DFT results

amorphous InGaZnO₄ with a low mass density of 5.24 g cm⁻³, O atom (bonded to 2 In and 1 Zn; 2.34 Å from the defect) at an O vacancy holding one H (charge -1; as H on metal; the missing O was bonded to 2 In and 1 Zn; nearest metals In at 1.6 Å, In at 1.8 Å, Zn at 2.2 Å, Zn at 2.6 Å and In at 3.4 Å) / r2SCAN meta-GGA (remark: such values missed their lab check; a learned potential made the glass; metals trap two of the electrons, and in HSE06 such forms are almost never as stable as charge +1) / ¹⁷O NMR quadrupolar coupling parameter C_Q: 5.96 MHz / asymmetry parameter of the nuclear quadrupole interaction: 0.73